Computed values

CH3CCH adsorbed on Al-terminated Al3Ta(110); RPBE//rev-vdW-DF2 (remark: the same calculation in rev-vdW-DF2 missed its lab check); Ead (negative = bound): -0.94 eV; E_form using CH4 gas and H2 gas as references: 4.03 eV
amorphous SiCN:H dielectric whose H atomic fraction is 21% (represented by Si46N32C26H28), one triplet O2 molecule, at one cell's bottleneck, in a ring of 11 Si, 7 C and 4 N atoms, centred 1.83 Å from the nearest atom of the undisturbed glass, closest contact O to H 1.95 Å; transition-state theory on r2SCAN+rVV10 (remark: not checked against measurements; the glass is a bond-switching model; the search can miss sites where the gas takes an electron or reacts; for the intact gas, which may also react with the glass; uncertain by an order of magnitude or more; a real film may be far more permeable); cell-specific log10 permeability (mol/(m s Pa), dilute gas, T = 25 °C): -21.5; cell-specific log10 permeability (mol/(m s Pa), dilute gas, T = 200 °C): -19.0; cell-specific log10 permeability (mol/(m s Pa), dilute gas, T = 400 °C): -17.7
clean Mo(110) surface, reaction Ru(EtCp)2 → C14H17Ru* + H* (by C-H scission; Ru(EtCp)2 = bis(ethylcyclopentadienyl)ruthenium) at a full inhibitor layer of acetylacetone (enol) (bound by Hacac → C5H7O2* + ½ H2; 3.3 per nm²), 1.54 nm² cell; r2SCAN+rVV10 (remark: not checked against measurements); transition-state energy relative to the separated reactants: 2.00 eV; activation barrier relative to the adsorbed state: 2.68 eV; ΔETS, inhibited minus uninhibited surface, each at its best site: 5.10 eV; ΔEr for forming the adsorbed products from the non-interacting reactants: 1.13 eV
bare monoclinic HfO2(-111), Hf atom (in C6H18HfN3; bonded to 3 N, and to 3 O of the surface) of the adsorbed product of the step Hf(NMe2)4 → Hf(NMe2)3* + NMe2*, coverage 0.76 per nm²; r2SCAN ΔSCF on r2SCAN+rVV10 geometries (remark: not checked against measurements; the product may have lower forms; less sure for a transition metal in a compound); Hf 4f7/2 core-level binding energy shift relative to hafnium bonded to 4 nitrogen atoms in gas-phase tetrakis(dimethylamido)hafnium: 0.95 eV; initial-state part of the Hf 4f7/2 shift (relative to Hf bonded to 4 N in gaseous Hf(NMe2)4): 1.87 eV; final-state (screening) part of the Hf 4f7/2 shift (relative to Hf bonded to 4 N in gaseous Hf(NMe2)4): -0.92 eV
bare Cu(100) surface, ordered monolayer of the carboxylic acid C9H18O2 (R-COOH → RCOO* + ½ H2, R = octyl), 4.51 molecules per nm², 2 per cell; rev-vdW-DF2 (remark: this kind of calculation missed its lab check; such tilts were far too large); mean chain tilt from the substrate normal: 38 °
solid Hf(C5H4tBu)2Cl2, molecular crystal, space group P21, 2 formula units per primitive cell, hypothetical packing copied from the Ti analogue; rev-vdW-DF2; ρ_calc: 1.840 g/cm^3; lattice constant along the unique axis: 12.803 Å
gas-phase dissociation ZrCl(NMe2) → ZrCl + NMe2; ωB97M-V//ωB97X-D3(BJ) (remark: not checked against measurements; a ground state's spin is unsure); bond dissociation energy at 0 K: 3.96 eV
isolated Cr⁰–Tc⁰ atom pair, lowest electronic state found, head-on collision, by centre-of-mass energy; scalar-relativistic r2SCAN (remark: not checked against measurements); internuclear separation at closest approach for E = 300 eV: 0.794 Å; internuclear separation at closest approach for E = 1000 eV: 0.592 Å; internuclear separation at closest approach for E = 3000 eV: 0.4104 Å
HfZrO4 in Pc, F on O's site next to N on O's site, an ordered alloy, in its lowest form at each charge; DD-r2SCAN (remark: the supercell may bias an open shell's anisotropy; not checked against measurements); ∂E^f/∂ε_biax, (001) plane, tensile ε > 0, q = -1, EF = VBM: -52 meV/%; strain derivative of the defect formation energy under uniaxial tension along [100], charge state -1, Fermi level at the VBM: 30 meV/%
an isolated pair of neutral Cr and Tl atoms, lowest electronic state found, relative to the separate atoms; scalar-relativistic ωB97M-V (remark: not checked against measurements; lacks spin-orbit coupling, which matters here); interaction energy ΔE_int at 1 Å: 181.5 eV; interaction energy ΔE_int at 1.1 Å: 120.4 eV; interaction energy ΔE_int at 1.2 Å: 81.58 eV; interaction energy ΔE_int at 1.3 Å: 55.24 eV; interaction energy ΔE_int at 1.4 Å: 37.40 eV; interaction energy ΔE_int at 1.5 Å: 25.18 eV
elementary step CH3CCH2* + * → CH3CCH* + H* on θ-CuAl2(001) with Al termination; r2SCAN+rVV10//rev-vdW-DF2 (remark: not checked against measurements); reaction energy with each species adsorbed separately: 0.55 eV
gas-phase ion-pair formation e⁻ + Li(Me-amd) → Li⁺ + Me-amd⁻ + e⁻, Me-amd: N,N'-dimethylacetamidinato; PBE0-D3(BJ)//ωB97X-D3(BJ) (remark: not checked against measurements); 0 K thermochemical limit for the reaction: 7.56 eV
non-crystalline In-Ga oxide of metal composition In:Ga = 1:2, metal atom (of those within 4 Å) whose 1s level changes most at interstitial H (charge +1); r2SCAN (remark: such values missed their lab check; a learned potential made the glass; some sites include a lasting rearrangement of the glass); mean absolute ⁷¹Ga NQCC (C_Q) across 7 sites where that atom is Ga: 18.5 MHz; lowest gallium-71 quadrupolar coupling magnitude C_Q across 7 sites where the atom is gallium: 6.8 MHz; ⁷¹Ga nuclear quadrupole coupling constant C_Q (largest absolute value, 7 sites with Ga in that position): 28.8 MHz; 1σ spread of the ⁷¹Ga NQCC (C_Q, absolute value) across 7 Ga-occupied sites: 8.0 MHz
Sn-substituted perovskite SrTiO3 (3 Sn on Ti sites per 8 formula units), one quasi-random cell, stress-free, space group P1, pseudocubic axes a ≤ b ≤ c, single domain at 0 K and fixed strain; PBEsol (remark: the same calculation in r2SCAN+rVV10 missed its lab check; a very soft mode makes the permittivity uncertain along one axis; functionals disagree over twofold along one direction; functionals disagree on how polar it is; the cell is polar, so this may be a frozen ferroelectric's response; omits the quantum motion that keeps real SrTiO3 non-polar); lowest principal value of the static dielectric constant κ: 45.6; middle eigenvalue of ε_static: 79.4; largest eigenvalue of the static dielectric tensor: 97.0
amorphous TiO2 with 4.1×10¹⁴ OH/cm², reaction O-H* + SiMe2(NMe2)2 → O-SiMe2(NMe2)* + HNMe2 (SiMe2(NMe2)2 = bis(dimethylamino)dimethylsilane), 1.46 nm² cell, gas at 10 Pa; transition-state theory on optB88-vdW//r2SCAN+rVV10 (remark: r2SCAN+rVV10 missed its lab check on sticking probabilities; one patch of a glass that a learned potential made; the saddle may be that of another motion); Arrhenius activation energy at 250 °C, relative to the adsorbed state: 0.36 eV; log k (base 10, k in s⁻¹) for the surface reaction from the adsorbed state at 250 °C: 7.9; log kb (base 10, backward reaction, s⁻¹) at 250 °C: -1.6; log10 of the reactive sticking coefficient at 250 °C: -0.8
the gas-phase dissociative ionization e⁻ + SbCl2(OMe) → SbCl2 + OCH3⁺ (rearranged) + 2 e⁻; CCSD(T)//ωB97X-D3(BJ) (remark: not checked against measurements); 0 K thermochemical limit for the reaction: 10.37 eV
oxygen vacancy (V_O) close to the interface between amorphous ZrO2 and amorphous Al2O3, 0.5 Å into the amorphous Al2O3 from interface 2, at a site bonded to 2 Al + 1 Zr, Fermi level at the VBM of amorphous ZrO2, against O2 molecules; HISS (remark: one site in one model; a nearby site is lower; a lower state of another sort isn't counted; a lower structure may be missing; not checked against measurements); formation energy, charge state +2: -1.27 eV
Cl substituting for Co at the coincidence interface of Si-terminated CoSi2(111) with Ta-terminated WC-type TaN(0001), most stable site, one solute atom per 0.86 nm², matched at 7:12 surface cells, rotated by 10.9°, TaN strained by -2.2% and -2.2%; r2SCAN (remark: an idealized interface, with no sites tried inside the TaN); nearest Ta neighbour distance from the Cl solute: 2.40 Å; nearest Si neighbour distance from the Cl solute: 2.77 Å; nearest Co neighbour distance from the Cl solute: 3.30 Å; q_Bader of the Cl solute: -0.79 e; on-site moment of the Cl solute by Hirshfeld population analysis: 0.00 Bohr magnetons; Voronoi cell volume of the Cl solute: 17.5 Å³
the Σ3 (110) twist grain boundary in fcc Rh; r2SCAN (remark: this method missed its lab check); GB energy: 1.226 J/m2; interfacial excess volume per unit area: 0.32 Å
gaseous SbCl2Br, name: bromodichloroantimony; binary-encounter-Bethe (BEB) theory on Hartree-Fock orbitals with an ωB97M-V threshold (remark: not checked against measurements); Maxwell-averaged electron ionisation rate coefficient ⟨σv⟩ at Te = 2 eV: 3e-16 m³/s; Maxwell-averaged electron ionisation rate coefficient ⟨σv⟩ at Te = 3 eV: 2.8e-15 m³/s; Maxwell-averaged electron ionisation rate coefficient ⟨σv⟩ at Te = 5 eV: 2e-14 m³/s; Maxwell-averaged electron ionisation rate coefficient ⟨σv⟩ at Te = 10 eV: 1e-13 m³/s
a 6-atom Cu cluster on bare Si0.5Ge0.5(100), with buckled dimers (p(2×2)), unreacted with the surface; HSE06+D3(BJ)//r2SCAN+rVV10 (remark: the same calculation in r2SCAN+rVV10 missed its lab check; an atom lies within the surface); energy of the heaped or upright form less the flat-lying form: 0.33 eV
amorphous indium gallium zinc oxide with an atomic ratio of In:Ga:Zn = 5:1:6, O atom (neighbours Ga at 1.89 Å (which has 3 O), Zn at 1.99 Å (4 O), Zn at 2.02 Å (4 O), Zn at 2.11 Å (4 O); 3.04 Å from the defect) at an O vacancy (charge +1; the missing O was bonded to 1 In, 1 Ga and 1 Zn; nearest metals Ga at 1.8 Å, Zn at 2.1 Å, In at 2.4 Å, Zn at 3.3 Å and Zn at 3.8 Å); HSE06 on r2SCAN geometries (remark: not checked against measurements; a learned potential made the glass; it may ionize in a larger cell; this form is never the stable one in HSE06); ¹⁷O isotropic hyperfine coupling constant: -72.1 MHz; ¹⁷O hyperfine principal value (smallest in magnitude): -60.2 MHz; principal ¹⁷O hyperfine coupling constant of intermediate magnitude: -60.7 MHz; principal value of A(¹⁷O) with the largest magnitude: -95.3 MHz
thermal ALD of Ru on Ru(0001) from Ru(trimethylenemethane)(CO)3, followed by O3, doses: 10 Pa for 2 s then 100 Pa for 10 s, with 5 s purges, tmm: trimethylenemethane; a mean-field microkinetic model on RPBE//rev-vdW-DF2 (worse than guessing on published processes) (remark: this model missed its lab check; the model has no sink for the precursor's carbon, so any that stays limits growth; no sign that the precursor is stable); upper temperature limit of the ALD window (scanned from 50 to 400 °C): 400 °C
gaseous PbOF, name: fluorooxolead; binary-encounter-Bethe (BEB) theory on Hartree-Fock orbitals with an ωB97M-V threshold (remark: not checked against measurements; too low, as an outer core shell is left out); Maxwell-averaged electron ionisation rate coefficient ⟨σv⟩ at Te = 2 eV: 7.4e-17 m³/s; Maxwell-averaged electron ionisation rate coefficient ⟨σv⟩ at Te = 3 eV: 7.3e-16 m³/s; Maxwell-averaged electron ionisation rate coefficient ⟨σv⟩ at Te = 5 eV: 5.6e-15 m³/s; Maxwell-averaged electron ionisation rate coefficient ⟨σv⟩ at Te = 10 eV: 3.3e-14 m³/s
layered hexagonal Al0.67Sc0.33N (layers constrained to be planar) co-doped with 4.17% Mg on the cation sublattice and 4.17% O on the anion sublattice, stress-free, one quasi-random Al30Sc16Mg2N46O2 cell; r2SCAN+rVV10; effective coordination of N atoms: 4.5; d_mean(N), bond length: 2.013 Å; effective coordination of O atoms: 4.2; d_mean(O), bond length: 2.050 Å
coincidence interface of B20 CoSi(001) with Ru(0001), matched at 5:15 surface cells, rotated by 11.6°, Ru strained by 2.5% and -1.4%; RPBE (remark: the same calculation in r2SCAN missed its lab check; an idealized interface; the interface was relaxed in a higher electronic state; its electronic or magnetic state is unsure); adhesion energy: 3.06 J/m2
Al3Sc in Pm-3m, tantalum on a scandium site at an antiphase domain boundary lying on (111), with a shift of 1/2[1-10]; r2SCAN (VASP); defect relaxation volume away from the fault, in the bulk-like region: -7.8 Å³
amorphous indium gallium zinc oxide with an atomic ratio of In:Ga:Zn = 1:1:4, O atom (bonded to 1 In, 1 Ga and 1 Zn; 2.92 Å from the defect) at interstitial H (charge +1; as a hydroxyl; nearest metals Ga at 2.5 Å, Zn at 2.5 Å, Zn at 2.5 Å, Zn at 2.6 Å and Zn at 2.9 Å); LAK on r2SCAN geometries (remark: such values missed their lab check; a learned potential made the glass); ¹⁷O quadrupole coupling C_Q (eQV_zz/h): -3.73 MHz
anatase TiO2 with 6 Ti replaced by Sn in a supercell of 8 formula units, one quasi-random cell, stress-free, space group C2/m, the ideal anatase cell's axes a ≤ b, single domain at 0 K and fixed strain; LDA (remark: the same calculation in r2SCAN+rVV10 missed its lab check); large-signal permittivity along b over ±1 MV/cm: 14.2; induced dielectric polarization P_ind (E ∥ b, 1 MV/cm): 1.17 μC/cm2; charged energy density for a b-axis field of 1 MV/cm: 0.58 J/cm³
an isolated pair of neutral Cl atoms, lowest electronic state found, relative to the separate atoms; scalar-relativistic MP2 (remark: not checked against measurements; less sure, as one determinant describes the pair poorly); interaction energy ΔE_int at 0.15 Å: 10258.4 eV; interaction energy ΔE_int at 0.2 Å: 5892.0 eV; interaction energy ΔE_int at 0.25 Å: 3727.0 eV; interaction energy ΔE_int at 0.3 Å: 2566.0 eV
gas-phase reaction CuH → Cu + H; ωB97M(2)//PBE0-D3(BJ) (remark: not checked against measurements); BDE at 298 K: 271.2 kJ/mol
H-covered Ge(110) with one adatom bound to each topmost Ge, etch step (*Ge)(*GeH)2GeH + HF(g) + H2O(g) → (*Ge)(*GeH)2GeF + H2(g) + H2O(g) (HF replacing H, with H2O as the proton's relay), 1.36 nm² cell; rev-vdW-DF2//r2SCAN+rVV10 (remark: not checked against measurements); coadsorption energy E_coads of both reactant molecules (negative = bound): -0.63 eV; reaction energy ΔEr (free reactants → free products): -0.44 eV; energy change on forming the adsorbed products from the separated reactants: -0.79 eV; desorption energy E_des of both gas-phase products: 0.35 eV